Computed values

We ran r2SCAN meta-GGA on MgZn₂Te₃ (space group P31m) and found that its formation energy from the elements is -0.71 eV atom⁻¹.
We ran PET-OMAD-S (machine-learned potential) on In₅NP₄ (space group I-4) and found that its formation energy from the elements is -0.12 eV atom⁻¹.
When BiTeF (space group P6₃mc) is calculated with HSE06 hybrid DFT (remark: doubtful: it includes the strain energy of another functional's geometry), the formation energy from the elements is -1.14 eV atom⁻¹.
We ran rSCAN on HfIrRh₂ (space group P4/mmm) and found that its formation energy from the elements is -0.80 eV atom⁻¹.
When CdPbP₂ (space group I-42d) is calculated with r2SCAN meta-GGA, the formation energy from the elements is 0.02 eV atom⁻¹.
We ran SCAN on Zr₂PdSb₃ (space group P-4m2) and found that its formation energy from the elements is -0.68 eV atom⁻¹.
We ran r2SCAN meta-GGA on Zn₄InHg₃Al₄ (space group I4mm) and found that its formation energy from the elements is 0.09 eV atom⁻¹.
When NiRu₂Al₃ (space group P-3m1) is calculated with DFT-LDA, the formation energy from the elements is -0.70 eV atom⁻¹.